Calculated properties

Q: What does r2SCAN give for the Mo_i (q = 0) defect in trigonal Cd1 Mo1 O6 Si1 (space group No. 149) (supercell of 27 atoms)?
A: The calculated maximum gap around the Fermi energy is 1.060 eV and the calculated E_LUMO − E_HOMO is 0.000 eV.